ordered W0.5Mo0.5S2 in Pmma, orthorhombic, V_W^{×} defect, periodic cell with 24 atoms / r2SCAN+D3(BJ) (remark: doubtful: the moment doesn't fit the electron count, so bands are partly filled on this k-mesh) / net spin moment of the cell 2.688 μB / largest spin moment on one atom 0.287 μB
BaAg2SnSe4 in I222, orthorhombic, (010) surface, 3.7 Å thick film / PBEsol / electron affinity 3.86 eV
In2GaAsSb2 in P3m1, trigonal, (11-20) surface, 8.8 Å thick film / PBEsol / ionization potential 4.66 eV
In3As2Sb in I-4m2, tetragonal, (100) surface, 4.4 Å thick film / PBEsol / mean distance to the nearest neighbour 2.624 Å / distance between the film's outermost nuclei 3.625 Å / shortest distance between two atoms 2.579 Å
CoTiO3 in R-3, (0001) surface, 14.0 Å film / LDA+U (remark: doubtful: it includes the strain energy of another functional's geometry) / surface energy 1.40 J/m2
ScVSi2 in Pmn21, orthorhombic, (100) surface, 7.2 Å thick film / rSCAN / work function 4.00 eV
MnSb in P63/mmc, hexagonal, (10-10) surface, 10.3 Å thick film / MACE-MPA-0 (machine-learned potential) / surface energy 0.69 J/m2
AgAl in P-6m2, hexagonal, (11-20) surface, 5.8 Å thick film / revPBE+D3(BJ) (remark: doubtful) / density of states within about 0.2 eV of the Fermi level 0.325 states/eV per atom
Mg6Cu16Si7-type Hf6Ni16Ge7, Sn_Ge defect (site 2 of 2), substituted fraction x = 1/7 / PBEsol / density of states within about 0.4 eV of the Fermi level 0.603 states/eV per atom
Sc4Al3Cu in Im-3m, cubic / PBEsol (remark: doubtful: it includes the strain energy of another functional's geometry) / energy of mixing from ScCu and ScAl in the Pm-3m structure 21.00 meV/atom
RuIr6 in C2/m / MACE-MPA-0 (machine-learned potential) / volume 14.3 Å³/atom
PtCu2 in P21/m, monoclinic / PBEsol / density of states within about 0.2 eV of the Fermi level 0.455 states/eV per atom